DFT results

| crystal | system | functional | remark | log10 γ (reaction probability per gas-phase collision with the surface, no blocking by the layer, 300 °C) |
|---|---|---|---|---|
| reaction Ru(MeCp)2* → Ru(cyclo[C(CH2)CHCHCHCH])(MeCp)* + H* on Ru(0001) precovered with 10.1 H per nm² | surface cell area 1.59 nm² | harmonic transition-state theory on r2SCAN+rVV10//rev-vdW-DF2 | the same calculation in rev-vdW-DF2 missed its lab check on clean surfaces' barriers; the search may have missed a lower arrangement of the layer; any barrier to entering the layer is left out; may be too fast, as any rise to the separated fragments isn't counted | 0.0 |